Simulation summary

At the ωB97M-V/SMD//B3LYP-D4 with no outer waters level, the Ge(C<sub>6</sub>H<sub>4</sub>O<sub>2</sub>)(OH)<sub>4</sub>²⁻ ion in water solution (octahedral, singlet, ligand bound by 2 phenolic O; ligand, in any protonation state: catecholate) shows a Wiberg bond order from Ge to the ligand's phenolic O of 0.47, a minimum germanium–hydroxide Wiberg bond index of 0.56 and a highest Wiberg bond index (WBI) between Ge and a hydroxide ligand of 0.58.